| compound | system | theory | remark | switching barrier [meV per formula unit] | energy of the reversed state relative to the start, with the dopants left in place [meV per formula unit] | spontaneous polarization (half the charge switched along c) [μC/cm²] |
|---|---|---|---|---|---|---|
| polar orthorhombic (Pca21) HfO2 with Gd on 6.25% of the cation sites and compensating vacancies on 1.56% of the O sites | (001) film at -2% biaxial strain, one quasi-random Hf30Gd2O63 cell, uniform polarization reversal through the tetragonal structure | DFT (LDA) | not checked against measurements | 53.9 | 24.7 | 56.0 |